compound	space group	functional	result
AuGdGe	P63mc	r2SCAN	ρ 11.04 g/cm^3; energy relative to competing phases -104 meV per atom; E_coh per atom 4.66 eV per atom; N(E_F) 0.13 per eV per atom
Al2Pd3La	P6mm	r2SCAN	ΔH_f -0.9 eV per atom
BaZnC2O6	P63/m	evGW0 from PBE	evGW0 direct band gap 7.34 eV
Na3TlP2O8	C2/m	DD-r2SCANH with spin-orbit coupling	smallest vertical gap relative to the band gap E_g, both from DD-r2SCANH 0.33 eV
FeNiLiO3	R3m	r2SCAN	maximum on-site magnetic moment 3.74 Bohr magnetons; magnetisation μ_0M 0.00 T; lowest energy among non-FM spin configurations, referenced to FM -97.2 meV per magnetic atom
Mn4Ca5O10	P-1	r2SCAN+U	ρ 3.91 g/cm^3
SnHgSrBa	F-43m	r2SCAN with spin-orbit coupling	valence-band-edge spin splitting calculated with r²SCAN 30 meV; spin splitting at the bottom of the conduction band with the r2SCAN meta-GGA 119 meV; r2SCAN Rashba coefficient α_R at the CBM 2.97 eV Å; fraction of the CBM spin texture along a single axis (r2SCAN) 50 %; overall single-axis fraction of the CBM spin texture (r2SCAN) 33 %
Li2BeSnSe4	Pc	r2SCAN+rVV10	ΔH_f -1.0 eV per atom